Calculated properties

r2SCAN meta-GGA run on Ca/Nb co-substituted wurtzite GaN with cation-site fractions of 8.33% Ca and 4.17% Nb, zero pressure, one Ga42Ca4Nb2N48 SQS, single-domain state (remark: the same calculation in r2SCAN+rVV10 missed its lab check) finished: piezoelectric strain coefficient d33 = 4.4 pm/V, piezoelectric strain coefficient d31 = -2.0 pm/V, piezoelectric strain coefficient d15 = -3.3 pm/V, film piezoelectric modulus d33,f under substrate clamping, along c = 3.04 pm/V
GGA-PBEsol run on wurtzite ZnO with Ce on 4.17% of the cation sites and compensating vacancies on 4.17% of the cation sites, stress-free, one quasi-random Zn44Ce2O48 cell, single domain (remark: the same calculation in r2SCAN+rVV10 missed its lab check) finished: piezoelectric strain coefficient d33 = 10.9 pm/V, piezoelectric strain coefficient d31 = -5.9 pm/V, piezoelectric strain coefficient d15 = -14.3 pm/V, film piezoelectric modulus d33,f under substrate clamping, along c = 5.22 pm/V
GGA-PBEsol run on Ca/Nb co-substituted wurtzite GaN with cation-site fractions of 25% Ca and 12.5% Nb, zero pressure, one Ga30Ca12Nb6N48 SQS, single-domain state (remark: the same calculation in r2SCAN+rVV10 missed its lab check; functionals disagree widely) finished: piezoelectric strain coefficient d33 = 7.7 pm/V, film piezoelectric modulus d33,f under substrate clamping, along c = 2.82 pm/V
GGA-PBEsol run on Zn/Ge co-substituted wurtzite GaN with cation-site fractions of 25% Zn and 25% Ge, zero pressure, one Ga24Zn12Ge12N48 SQS, single-domain state (remark: the same calculation in r2SCAN+rVV10 missed its lab check) finished: piezoelectric strain coefficient d33 = 2.6 pm/V, piezoelectric strain coefficient d31 = -1.4 pm/V, piezoelectric strain coefficient d15 = -3.3 pm/V, film piezoelectric modulus d33,f under substrate clamping, along c = 1.84 pm/V
r2SCAN meta-GGA run on Sr/Ge co-substituted wurtzite GaN with cation-site fractions of 4.17% Sr and 4.17% Ge, zero pressure, one Ga44Sr2Ge2N48 SQS, single-domain state (remark: the same calculation in r2SCAN+rVV10 missed its lab check) finished: piezoelectric strain coefficient d33 = 2.7 pm/V, piezoelectric strain coefficient d31 = -1.4 pm/V, piezoelectric strain coefficient d15 = -3.4 pm/V, film piezoelectric modulus d33,f under substrate clamping, along c = 1.96 pm/V
GGA-PBEsol run on FE o-phase ZrO2 (Pca2_1) containing clusters of adjacent substitutional Al atoms (12.5% of cations) and compensating O vacancies (3.12% of O sites), no applied stress, Zr28Al4O62 model cell, single-domain crystal, axis convention: 1 the longest axis, 3 parallel to P on the fluorite-referenced branch (remark: not checked against measurements; uncertain, as one strain is very soft) finished: piezoelectric strain coefficient d33 = -5.1 pm/V, piezoelectric strain coefficient d31 = -4.2 pm/V, piezoelectric strain coefficient d32 = -4.8 pm/V, piezoelectric strain coefficient d15 = -2.8 pm/V, piezoelectric strain coefficient d24 = 6.3 pm/V
HSE06 hybrid DFT run on Mg-doped polar orthorhombic (Pca2_1) HfO2 with Mg on 3.12% of cation sites, compensating vacancies on 1.56% and uncompensated vacancies on 3.12% of the O sites, cell and ions relaxed to zero stress, single Hf31MgO61 SQS cell, single-domain state, 1 along the long axis, 3 along P measured from the fluorite phase (remark: not checked against measurements) finished: piezoelectric strain coefficient d33 = -2.1 pm/V, piezoelectric strain coefficient d31 = -3.6 pm/V, piezoelectric strain coefficient d32 = -1.4 pm/V, piezoelectric strain coefficient d15 = -3.8 pm/V, piezoelectric strain coefficient d24 = 5.5 pm/V, film piezoelectric modulus d33,f under substrate clamping, along c = -3.51 pm/V